{"formula": "amorphous form of Ga₂O₃", "case": "H atom (neighbours Ga at 1.58 Å (which has 4 O); nearest O at 2.46 and 2.58 Å) at interstitial H (charge -1; as H on metal; nearest metals Ga at 1.6 Å, Ga at 2.5 Å, Ga at 2.6 Å, Ga at 2.8 Å and Ga at 3.7 Å)", "xc": "HSE06 on r2SCAN geometries", "remark": "such values missed their lab check, which had only other elements; a learned potential made the glass; usually not the lowest form at this charge; includes a lasting rearrangement of the glass", "C_Q(²H) [MHz]": 0.065, "quadrupole asymmetry parameter η": 0.09}
{"formula": "m-ZrO₂", "case": "Os at the Zr position, total magnetic moment 1 μB for q = +3 and 2 μB for q = +2", "xc": "HISS", "generalised configuration coordinate offset ΔQ between the +3 and +2 charge states [amu^½ Å]": 2.00, "largest single-atom relaxation between charge states +3 and +2 [Å]": 0.13}
{"formula": "interstitial H in amorphous InGaZnO4 of low density (4.75 g/cm³)", "case": "168-atom sample no. 7", "xc": "HSE06", "remark": "a learned potential made the glass; not checked against measurements; the RPA puts such levels lower in energy", "conduction band minimum minus the (+1/-1) transition level from the lowest formation energy over sites in each charge state (only the hydride included for -1) [eV]": -0.64, "thermodynamic (+1/-1) level measured downwards from the conduction band minimum, with the site optimized separately for each charge state [eV]": -0.06}
{"formula": "antiperovskite Ti3InC", "sg": "Pm-3m", "case": "r2SCAN structure", "xc": "r2SCAN with spin–orbit coupling", "average Fermi velocity [×10⁵ m/s]": 2.78}
{"formula": "hexagonal AlTi₂N", "sg": "P6₃/mmc, No. 194", "case": "Ru diffusion by exchange with a vacancy, occupying the Al lattice site, associated with a missing Al atom", "xc": "RPBE on r2SCAN geometries", "remark": "not checked against measurements; activation energies built on it missed their lab check", "E_m in the (001) plane [eV]": 0.78, "energy of the highest solute–vacancy exchange transition state above the lowest-energy solute–vacancy pair [eV]": 0.74}
{"formula": "atomic Br adsorbed on Al/Sc-terminated Al3Sc(111) precovered with 12.1 N per nm²", "case": "1.16 nm² cell", "xc": "rev-vdW-DF2", "remark": "the surface itself rearranges; the layer rearranges into a lower form than its reference; an adsorbed state may be short-lived; the layer has a lower arrangement that the search missed; may include a further rebuilding of the surface", "shortest Br-Al distance (adsorbate Br, surface Al) [Å]": 2.53}
{"formula": "dissociative electron capture by gaseous RuH₂F₂ to give RuH₂F⁻ and atomic fluorine", "xc": "B2GP-PLYP-D3(BJ)//ωB97X-D3(BJ)", "remark": "not checked against measurements", "thermochemical reaction threshold ΔE(0 K) [eV]": 2.69}
{"formula": "NiSi₂(335)", "case": "fluorite structure, unreconstructed, vicinal to (111), terraces terminated by a complete Si-Ni-Si trilayer, third most stable edge termination in PBEsol at mid-range chemical potentials, lowest-coordinated atom 4-fold Ni, Si deficit of 1 per period relative to bulk plus terraces", "xc": "LDA on rescaled PBEsol geometries", "remark": "not checked against measurements", "surface energy per unit area (chemical potentials midway between the pure elements' limits) [J/m^2]": 1.6}